Y4CuAg in P4/mmm / DFT (r2SCAN) / absorption cross section per particle volume (C_abs/V) for a small sphere immersed in water, 400 to 700 nm: 25 μm²/μm³ / absorption cross section per particle volume (C_abs/V) for a small sphere immersed in water, 700 to 1350 nm: 6.2 μm²/μm³
tetragonal ZnRh3La2As4 in P-4m2, tetragonal / DFT (r2SCAN) / absorption cross section per particle volume (C_abs/V) for a small sphere immersed in water, 400 to 700 nm: 15 μm²/μm³ / absorption cross section per particle volume (C_abs/V) for a small sphere immersed in water, 700 to 1350 nm: 8.0 μm²/μm³
orthorhombic Sn2Ga2Ba3 in Immm, orthorhombic / DFT (r2SCAN) / absorption cross section per particle volume (C_abs/V) for a small sphere immersed in water, 400 to 700 nm: 14 μm²/μm³ / absorption cross section per particle volume (C_abs/V) for a small sphere immersed in water, 700 to 1350 nm: 4.4 μm²/μm³
Sr2NiPdP2 in P-6m2 / DFT (r2SCAN) / absorption cross section per particle volume (C_abs/V) for a small sphere immersed in water, 400 to 700 nm: 34 μm²/μm³ / absorption cross section per particle volume (C_abs/V) for a small sphere immersed in water, 700 to 1350 nm: 5.4 μm²/μm³
hexagonal Fe3ScGe2 in P6_3/mmc, hexagonal / DFT (r2SCAN) / absorption cross section per particle volume (C_abs/V) for a small sphere immersed in water, 400 to 700 nm: 19 μm²/μm³ / absorption cross section per particle volume (C_abs/V) for a small sphere immersed in water, 700 to 1350 nm: 5.3 μm²/μm³
orthorhombic AuPd4Sc in Cmmm, orthorhombic / DFT (r2SCAN) / absorption cross section per particle volume (C_abs/V) for a small sphere immersed in water, 400 to 700 nm: 12 μm²/μm³ / absorption cross section per particle volume (C_abs/V) for a small sphere immersed in water, 700 to 1350 nm: 5.0 μm²/μm³
rhombohedral Sn4Ir2Rh in R-3m, rhombohedral / DFT (r2SCAN) / absorption cross section per particle volume (C_abs/V) for a small sphere immersed in water, 400 to 700 nm: 16 μm²/μm³ / absorption cross section per particle volume (C_abs/V) for a small sphere immersed in water, 700 to 1350 nm: 6.5 μm²/μm³
tetragonal iron platinum in I4_1/amd, tetragonal / DFT (r2SCAN) / absorption cross section per particle volume (C_abs/V) for a small sphere immersed in water, 400 to 700 nm: 12 μm²/μm³ / absorption cross section per particle volume (C_abs/V) for a small sphere immersed in water, 700 to 1350 nm: 4.8 μm²/μm³
FeNi6Cu in P4/mmm / DFT (r2SCAN) / absorption cross section per particle volume (C_abs/V) for a small sphere immersed in water, 400 to 700 nm: 14 μm²/μm³ / absorption cross section per particle volume (C_abs/V) for a small sphere immersed in water, 700 to 1350 nm: 3.5 μm²/μm³
tetragonal In2Zr9Sc in P4/mmm, tetragonal / DFT (r2SCAN) / absorption cross section per particle volume (C_abs/V) for a small sphere immersed in water, 400 to 700 nm: 15 μm²/μm³ / absorption cross section per particle volume (C_abs/V) for a small sphere immersed in water, 700 to 1350 nm: 4.1 μm²/μm³
orthorhombic AlNiMg in Pnma, orthorhombic / DFT (r2SCAN) / absorption cross section per particle volume (C_abs/V) for a small sphere immersed in water, 400 to 700 nm: 17 μm²/μm³ / absorption cross section per particle volume (C_abs/V) for a small sphere immersed in water, 700 to 1350 nm: 4.0 μm²/μm³
La2Ni4ZnP3 in P-4m2 / DFT (r2SCAN) / absorption cross section per particle volume (C_abs/V) for a small sphere immersed in water, 400 to 700 nm: 17 μm²/μm³ / absorption cross section per particle volume (C_abs/V) for a small sphere immersed in water, 700 to 1350 nm: 7.7 μm²/μm³
cubic NiCa6Sr2 in Fm-3m, cubic / DFT (r2SCAN) / absorption cross section per particle volume (C_abs/V) for a small sphere immersed in water, 400 to 700 nm: 62 μm²/μm³ / absorption cross section per particle volume (C_abs/V) for a small sphere immersed in water, 700 to 1350 nm: 7.5 μm²/μm³
tetragonal Pd3NiHf2 in P4mm, tetragonal / DFT (r2SCAN) / absorption cross section per particle volume (C_abs/V) for a small sphere immersed in water, 400 to 700 nm: 12 μm²/μm³ / absorption cross section per particle volume (C_abs/V) for a small sphere immersed in water, 700 to 1350 nm: 8.1 μm²/μm³
trigonal PdRh2Mg6 in P-3m1, trigonal / DFT (r2SCAN) / absorption cross section per particle volume (C_abs/V) for a small sphere immersed in water, 400 to 700 nm: 22 μm²/μm³ / absorption cross section per particle volume (C_abs/V) for a small sphere immersed in water, 700 to 1350 nm: 5.6 μm²/μm³
tetragonal Zn2Pd2Ca in I4/mmm, tetragonal / DFT (r2SCAN) / absorption cross section per particle volume (C_abs/V) for a small sphere immersed in water, 400 to 700 nm: 27 μm²/μm³ / absorption cross section per particle volume (C_abs/V) for a small sphere immersed in water, 700 to 1350 nm: 3.8 μm²/μm³
cubic GaZnIrMn in F-43m, cubic / DFT (r2SCAN) / absorption cross section per particle volume (C_abs/V) for a small sphere immersed in water, 400 to 700 nm: 21 μm²/μm³ / absorption cross section per particle volume (C_abs/V) for a small sphere immersed in water, 700 to 1350 nm: 8.5 μm²/μm³
orthorhombic GaFe4V in Cmmm, orthorhombic / DFT (r2SCAN) / absorption cross section per particle volume (C_abs/V) for a small sphere immersed in water, 400 to 700 nm: 10 μm²/μm³ / absorption cross section per particle volume (C_abs/V) for a small sphere immersed in water, 700 to 1350 nm: 4.5 μm²/μm³
tetragonal gold(I) sulfide in P4/nmm, tetragonal / r²SCAN+rVV10 / absorption cross section per particle volume (C_abs/V) for a small sphere immersed in water, 400 to 700 nm: 7.4 μm²/μm³ / absorption cross section per particle volume (C_abs/V) for a small sphere immersed in water, 700 to 1350 nm: 2.1 μm²/μm³
WPt2 in I4/mmm / DFT (r2SCAN) / absorption cross section per particle volume (C_abs/V) for a small sphere immersed in water, 400 to 700 nm: 13 μm²/μm³ / absorption cross section per particle volume (C_abs/V) for a small sphere immersed in water, 700 to 1350 nm: 2.8 μm²/μm³
orthorhombic AlPt2Ca in Pmmn, orthorhombic / DFT (r2SCAN) / absorption cross section per particle volume (C_abs/V) for a small sphere immersed in water, 400 to 700 nm: 22 μm²/μm³ / absorption cross section per particle volume (C_abs/V) for a small sphere immersed in water, 700 to 1350 nm: 4.1 μm²/μm³
MgRh8 in I4/mmm / DFT (r2SCAN) / absorption cross section per particle volume (C_abs/V) for a small sphere immersed in water, 400 to 700 nm: 8.1 μm²/μm³ / absorption cross section per particle volume (C_abs/V) for a small sphere immersed in water, 700 to 1350 nm: 1.8 μm²/μm³
Sc6CN2 in C2/m / DFT (r2SCAN) / absorption cross section per particle volume (C_abs/V) for a small sphere immersed in water, 400 to 700 nm: 23 μm²/μm³ / absorption cross section per particle volume (C_abs/V) for a small sphere immersed in water, 700 to 1350 nm: 8.3 μm²/μm³
trigonal PtBiSrO6 in P312, trigonal / DFT (r2SCAN) / absorption cross section per particle volume (C_abs/V) for a small sphere immersed in water, 400 to 700 nm: 6.2 μm²/μm³ / absorption cross section per particle volume (C_abs/V) for a small sphere immersed in water, 700 to 1350 nm: 4.6 μm²/μm³